| Compound | Symmetry | System | Functional | Result |
|---|---|---|---|---|
| rhombohedral AgAl4 | #166 | - | rev-vdW-DF2 | density of states within about 0.2 eV of the Fermi energy 0.315 states/eV per atom |
| cubic Ni6Zn2C | #225 | - | HSEsol | density of states within about 0.2 eV of the Fermi energy 0.094 states/eV per atom |
| tetragonal TaVNbRu | #99 | - | HSEsol | density of states within about 0.2 eV of the Fermi energy 0.416 states/eV per atom; average Fermi velocity 5.603 10⁵ m/s |
| tetragonal Zn2LaPtGa | #107 | - | rVV10 | density of states within about 0.2 eV of the Fermi energy 0.648 states/eV per atom |
| rhombohedral WPt5 | #155 | - | TASK | density of states within about 0.2 eV of the Fermi energy 0.781 states/eV per atom |
| PdNiGe | P4/nmm | +1.5% biaxial strain in the (110) plane | r²SCAN+rVV10 | density of states within about 0.2 eV of the Fermi energy 0.175 states/eV per atom |
| cubic SrZn2In | #216 | constrained to the SrMg2In lattice | vdW-DF3-opt2 | density of states within about 0.2 eV of the Fermi energy 0.547 states/eV per atom |
| orthorhombic TaNb3AsBi3 | #25 | uniaxial strain ∥ [010]: -1.2% | optB86b-vdW | density of states within about 0.2 eV of the Fermi energy 0.292 states/eV per atom |
| monoclinic PtAu5 | #12 | 8 GPa | r²SCAN+SOC | density of states within about 0.2 eV of the Fermi energy 0.347 states/eV per atom |
| CoPdPt2N | P4/mmm | on the lattice of CoPdNi2N | OFR2 | density of states within about 0.2 eV of the Fermi energy 0.938 states/eV per atom; spin polarisation of the electronic states near the Fermi level -35.31 %; largest on-site spin moment 1.347 μ_B |
| rhombohedral Sc2SiTe | #166 | (10-10)-plane biaxial strain: +1% | PBEsol | density of states within about 0.2 eV of the Fermi energy 0.226 states/eV per atom; average Fermi velocity 5.531 10⁵ m/s; E_strain 1.737 meV/atom; average in-plane stress (σxx + σyy)/2 (tensile > 0) 1.205 GPa |
| Zr2PtSi2 | P4/mbm | - | rSCAN | density of states within about 0.2 eV of the Fermi energy 0.434 states/eV per atom |